Calculated properties

Hf4BSe3 (R3m) was studied in r²SCAN, where its magnetic moment equals 0.0 μB per atom. LiGa(CN)4 (P-43m) was studied in r2SCAN+D4, where its formation enthalpy equals 0.1 eV/atom. Within r2SCAN+rVV10, CsHgSiTe3 (C2/m) is found to have a cell volume per atom of 37 Å3/atom. Within r²SCAN, Na2BaOsH6 (F-43m) is found to have a hydrostatic piezoelectric charge coefficient of 0.0 pC/N, a maximum shear-mode piezoelectric charge coefficient of 21.0 pC/N and a k²_max (thickness-shear mode) of 8.8 %. Within r²SCAN, MgPtCd2 (Fm-3m) is found to have a smallest principal value of ħω_p of 7.95 eV, a solar absorptance of a flat surface of 26 %, a Q_LSP (−ε′/ε″) at 633 nm of 2.66, a 633 nm reflectivity of 79 %, a light transmittance τv of a layer of thickness 10 nm under daylight illumination of 53 % and a ΔR between polarizations at 633 nm of 0 points. Within r²SCAN, Y2RhH2 (I4/mmm) is found to have a formation enthalpy of -0.8 eV/atom. Mg6CoGe2H7 (P-3m1) was studied in r²SCAN, where its formation enthalpy equals -0.2 eV/atom. K2YScO4 (P2/m) was studied in r²SCAN, where its static εr equals 18. Within r²SCAN, Cs4CaF6 (R-3c) is found to have a density ρ of 4.37 g/cm3, a decomposition energy (negative if stable) of 22 meV per atom and an atomization energy per atom of 4.16 eV/atom. Within r²SCAN, Li2Fe3NiSi2 (P-4m2) (nonmagnetic calculation) is found to have a cell volume per atom of 10 Å3/atom. Within r²SCAN, ZrCo3B2 (P6/mmm) is found to have a magnetic moment of 0.0 μB per atom. InAlS3 (R3m) was studied in r2SCAN+rVV10, where its magnetic moment equals 0.0 μB per atom.